Computed values

tetragonal GaLaZr (P4/nmm, #129)
functional: r2SCAN
paramagnetic Curie temperature θp: 101 K

triclinic Cr₂Li₃O₅ (P1̄, #2)
functional: r2SCAN+U
electron density-of-states effective mass: 23 m_0
electron effective density of states (Nc) at 300 K: 2.8e+21 cm⁻³
E(next same-spin CB) − E(lowest CB): 0.00 eV
effective hole mass: 5.4 m_0
valence band DOS mass: 5.2 m_0
effective valence band density of states (300 K): 3e+20 cm⁻³

β-Ga2O3 (C2/m), Zr on Ga's site next to a vacancy of O
functional: r2SCAN
remark: at or just beyond a band edge in HSE06
ε(0/-) − Ev: 3.64 eV

hexagonal BMg₃N₃, antisite N on the B sublattice (N_{B})
functional: r2SCAN with HSE06 band edges
ε(2+/+) − Ev: 0.53 eV
Ec − ε(0/-): 0.13 eV

tetragonal Au₂PtSc (I4̄m2, #119)
functional: r2SCAN
electric field gradient Vzz at Pt: -1.23 ×10²¹ V/m²
(Vxx − Vyy)/Vzz at the Pt site: 0.00

monoclinic CrLa₂O₆ (C2/c, #15), T = 300 K
functional: r2SCAN
four-phonon percentage of the total scattering rate of heat-carrying phonons: 12
percentage contribution of tunneling to thermal conductivity: 14

P21/m TaSe3(001) on I-42d SiO2(100)
functional: r2SCAN+rVV10
remark: this method failed a lab check: work of separation
work of separation per unit area: 0.19 J/m^2

tetragonal Au₂CoPd₉ (P4/mmm, #123)
functional: r2SCAN + spin-orbit coupling
MCA constant: 0.75 MJ/m³
MCA energy: 0.86 meV per magnetic atom
anisotropy field: 7.1 T
dimensionless magnetic hardness (κ): 3.63
upper bound on (BH)_max: 14 kJ/m³

monoclinic K₃Np₂O₇ (C2, #5)
functional: r2SCAN
nearest-neighbour bond length d(Np–O): 1.92 angstrom
nearest-neighbour bond length d(K–O): 2.65 angstrom

Cr₃Mn on amorphous SiO₂
functional: r2SCAN
remark: a learned potential made the glass
unrelaxed work of adhesion: 1.531 J/m^2

Mg2SiO4 (Cmc21), Ho on Mg's site, site 4a at 0 0.11 0, in the growth that favours it most
functional: r2SCAN with HSE06 band edges
defect formation energy at mid-gap: 0.06 eV

trigonal CrLiS₂ (P3̄m1, #164)
functional: r2SCAN + spin-orbit coupling
Cr orbital magnetic moment (spin quantization axis along a): -0.015 Bohr magnetons
orbital magnetic moment of chromium with spins along [0.50 1 −0.10]: -0.015 Bohr magnetons

NiPd4Cu4 (I4/mmm)
functional: r2SCAN + spin-orbit coupling
MCA constant: -0.14 MJ/m³
MCA energy: -0.10 meV per magnetic atom

beta-GaS (P6₃/mmc, #194)
functional: r2SCAN + spin-orbit coupling
intrinsic Seebeck coefficient at 900 K with DOS scattering: 586 μV/K

P2₁/m MoTe₂ (001)/R3̄m CuRhO₂ (101̄4)
functional: r2SCAN+rVV10
minimum interfacial distance: 3.15 angstrom
interface dipole (ID): -1.25 eV

R-3m SrZrN2(10-14) on Fd-3m Gd2Sn2O7(110)
functional: r2SCAN+rVV10
interface dipole (ID): -0.84 eV

melilite-type Ba₂Ge₂O₇Zn, p-type conduction
functional: HSE06 + spin-orbit coupling
remark: The holes are so heavy that they may hop rather than move in bands, which the calculation assumes
thermoelectric power at 300 K and a carrier density of 1e+18 cm⁻³: 684 μV/K
thermoelectric power at 300 K and a carrier density of 1e+19 cm⁻³: 486 μV/K
thermoelectric power at 300 K and a carrier density of 1e+20 cm⁻³: 290 μV/K
thermoelectric power at 300 K and a carrier density of 1e+21 cm⁻³: 121 μV/K

amorphous Sc0.7Si0.3O1.65 on 4H-SiC
functional: r2SCAN
remark: a learned potential made the glass
mass density of the insulator: 3.206 g/cm³
ε∞ of the gate dielectric: 3.405

monoclinic NiPY₂ (P2₁/m, #11)
functional: r2SCAN
plasma frequency: 0.92 eV
root mean square (RMS) electron velocity on the Fermi surface: 1.81 ×10⁵ m/s
bulk resistivity × electron mean free path: 124 ×10⁻¹⁶ Ω m²
lowest plasma frequency ωp: 0.61 eV
largest intraband plasma frequency: 1.33 eV
resistivity × MFP along the best axis: 69.8 ×10⁻¹⁶ Ω m²

YMgPd (P-62m), neutral Y vacancy, Y-rich
functional: r2SCAN
remark: ends as Mg on Y's site beside a vacancy of Mg
variation of the total magnetic moment: 0.0 Bohr magnetons

hexagonal As₄KN₃O₆ (P6/mmm, #191), electron carriers
functional: HSE06 + spin-orbit coupling
maximum power factor divided by relaxation time at 600 K with a Seebeck coefficient magnitude of at least 100 μV/K: 9.9 ×10¹⁰ W/(m K² s)

tetragonal AlHfIr₂ (P4/mmm, #123)
functional: r2SCAN
magnitude of the Hf quadrupole coupling constant: 976 MHz
position of the highest-frequency peak in the hafnium NQR spectrum: 209 MHz

rhombohedral La₆O₁₂W (R3̄, #148), W self-interstitial (Wᵢ), optimal growth conditions for forming the defect
functional: r2SCAN with HSE06 band edges
remark: further charges may be stable
energy of formation for net charge 0 with the electron chemical potential at the VBM: 4.73 eV

monoclinic Ac₃O₁₀Os₂ (C2/m, #12), osmium-189 Mössbauer spectra
functional: r2SCAN
Os quadrupole interaction eQV_zz: 13.88 mm/s
electric field gradient Vzz at Os: 19.5 ×10²¹ V/m²
(Vxx − Vyy)/Vzz at the Os site: 0.78